Computed values

| Formula | System | Functional | Remark | Magnitude of the static lattice energy (vibrations neglected) [kJ/mol] | ΔH_sub(298 K) estimated as ΔE_static − 2RT [kJ/mol] |
|---|---|---|---|---|---|
| solid Hf(C6H6NO)2(OtBu)2 (C6H6NO has SMILES [O-]Cc1ccccn1) | molecular crystal, SG P21/c, 8 f.u./primitive cell, hypothetical packing modeled on the Ti analog | r²SCAN+rVV10//rev-vdW-DF2 | the same calculation in rev-vdW-DF2 missed its lab check on differences between like compounds | 163.5 | 158.5 |